Calculated properties

| Crystal | System | Theory | Remark | Hole conductivity effective mass [m₀] | Plasma energy Ep without background dielectric screening [eV] |
|---|---|---|---|---|---|
| BP (F-43m) with Ge on 3.12% of the P sites (1.3×10²¹ cm⁻³) | periodic array of neutral dopants, at the undoped r2SCAN lattice, no spin-orbit coupling | LAK on r2SCAN geometries | the same calculation in HSE06 missed its lab check | 0.437 | 2.06 |
| BAs (F-43m) at a substitutional Be doping level of 5.7×10²⁰ cm⁻³ (B-site dopant fraction x = 1.56%) | periodic charge-neutral doping, pristine r2SCAN lattice constants, SOC not included | LAK on r2SCAN geometries | the same calculation in HSE06 missed its lab check | 0.347 | 1.51 |
| SiGe (F-43m) at a substitutional Be doping level of 3.7×10²⁰ cm⁻³ (Si-site dopant fraction x = 1.56%) | non-SOC calculation, ordered alloy host at its undoped r2SCAN lattice constants, periodic neutral impurity array | LAK on r2SCAN geometries | the same calculation in HSE06 missed its lab check; the mass is rough, as the band is strongly mixed | 0.353 | 1.69 |
| GaP (space group F-43m) doped with Cd to 1.5×10²¹ cm⁻³ (6.25% substitution of Ga) | periodic charge-neutral doping, pristine r2SCAN lattice constants, SOC not included | TASK on r2SCAN geometries | the same calculation in HSE06 missed its lab check | 0.488 | 2.09 |